With DFT-LDA, we obtain for AlSCl (P2₁/m) a Hill shear modulus of 11.04 GPa, a Hill-averaged Young's modulus of 27.98 GPa and a Hill-averaged Poisson ratio of 0.267. Calculations on Co₂AsO₆ (P-31m) with DFT (PBEsol) yield a magnetic moment of 0.12 μ_B/atom. Calculations on CuSnF₆ (I4/m) with PBEsol+DMFT yield a max. long-lived d moment (PM state) of 0.965 Bohr magnetons and a maximum short-time (τ = 0) d-shell moment of 0.986 Bohr magnetons. With MACE-MPA-0+D3(BJ) (machine-learned potential), we obtain for POCl₃ (Pmn2₁) (remark: doubtful: it relaxed to a cell whose proportions differ from the given one's by over 8%; without LO-TO splitting) a highest-frequency Γ mode without LO–TO splitting of 1195 1/cm. Calculations on CoPt₂In₃ (P-3m1) with DFT-LDA yield a magnetic moment of 0.16 μ_B/atom. With r2SCAN+D3(BJ), we obtain for Na₄SrTe₂F₂ (P4/mmm) (at p = 1 GPa) a lattice constant a of 4.513 Å, a lattice constant c of 12.02 Å, a volumetric mass density of 3.206 g cm⁻³, a mean nearest-neighbour (NN) spacing of 2.580 Å, a minimum distance from Sr to its nearest neighbors of 3.191 Å and a largest Sr–ligand distance in the first coordination shell of 3.191 Å. With DFT (PBEsol), we obtain for Hf₂ZrCo₃ (P4/mmm) a min. optical phonon freq. at Γ (imag. as negative) of 56.31 1/cm. With rev-vdW-DF2, we obtain for CSe2 (P42/mnm) (at 3 GPa) an average volume per atom of 24.2 A^3/atom. With r2SCAN+D3(BJ), we obtain for Se₂S (P2₁) ((001) in-plane biaxial strain of -3.6%, no out-of-plane cell relaxation) a directional harmonic mean hole mass ⟨1/m_h*⟩⁻¹ of 0.828 m_0, an E(ε) − E(0) of 6.911 meV atom⁻¹ and an average in-plane stress (tensile positive) of -1.183 GPa. Calculations on Lu₄InGaN₂ (P-6m2) with DFT (r2SCAN) yield an E_f of -1.23 eV per atom. With DFT-LDA, we obtain for BaMgGa₄ (P6/mmm) (remark: doubtful: it includes the strain energy of another functional's geometry) an E_f of -0.36 eV per atom. With r2SCAN+D3(BJ), we obtain for Sn₂S₃Se (C2/m) an E − E(Cm ordering) of -2.863 meV atom⁻¹. Calculations on AgCo₃Al₄ (P4/mmm) with WC yield an electronic DOS in a window of about ±0.2 eV centered on the Fermi energy of 0.487 states/eV per atom. Calculations on PuNTe (P4/nmm) (+1% (001) biaxial strain) with PBEsol+SOC yield a magnetic moment of 1.02 μ_B/atom. With DFT (r2SCAN), we obtain for Sr₂NiO₃I (P4/nmm) a transverse wave speed c_T in a polycrystalline solid of 1.991 km s⁻¹ and an elastic Debye temperature θ_D of 250.0 K. Calculations on Ni₂Ge (dinickel germanide) (P-62m) with MS1 yield an electronic DOS in a window of about ±0.2 eV centered on the Fermi energy of 0.319 states/eV per atom.